{"formula": "Au₂SiTe₃", "sg": "Imm2, no. 44", "xc": "r2SCAN+rVV10", "product of resistivity and electron mean free path along the least favourable axis [×10⁻¹⁶ Ω m²]": 127}
{"formula": "C₁₀H₁₆Cl₂N₂O₄", "sg": "P2₁/c, no. 14", "xc": "r2SCAN+rVV10", "mean net atomic charge of C from Bader analysis [e]": 0.48, "mean net atomic charge of H from Bader analysis [e]": 0.18, "mean net atomic charge of O from Bader analysis [e]": -1.21, "mean net atomic charge of N from Bader analysis [e]": -1.15, "mean net atomic charge of Cl from Bader analysis [e]": -0.27}
{"formula": "BaZn(SeO3)2", "sg": "P21/c", "xc": "DFT-r2SCAN", "conduction-band effective mass 10° off the bc-plane normal [m₀]": 5.5, "electron effective mass at 10° from the c axis [m₀]": 8.2, "electron effective mass along [010] [m₀]": 8.5}
{"formula": "Tl₃BiTe", "sg": "P2₁/m, no. 11", "xc": "r2SCAN+rVV10", "real part of the dielectric function at 633 nm": 11, "optical dielectric constant (imaginary part, 633 nm)": 26}
{"formula": "TaMoO₄", "sg": "I4₁md, no. 109", "xc": "r2SCAN+U", "mean Mo spin magnetic moment including the spin polarization it induces [μ_B]": 1}
{"formula": "C7H9CoNO7", "sg": "P-1", "xc": "r2SCAN+U+rVV10", "bulk modulus K [GPa]": 40}
{"formula": "NdAl₂Ge₂", "sg": "P3̄m1, no. 164", "xc": "DFT-r2SCAN", "real part of the dielectric function at 633 nm": 8.7, "optical dielectric constant (imaginary part, 633 nm)": 13}
{"formula": "Pt₃AuBe₂", "sg": "P4/mmm, no. 123", "xc": "DFT-r2SCAN", "free-carrier plasma energy without interband screening [eV]": 6.47, "smallest principal value of unscreened ħω_p [eV]": 5.52, "energy of the lowest plasmon mode [eV]": 23.31, "negative of the ratio of the real to the imaginary part of the permittivity at 633 nm": 0.48, "solar absorptance of an opaque sample [%]": 35, "VLT (10 nm film) [%]": 25}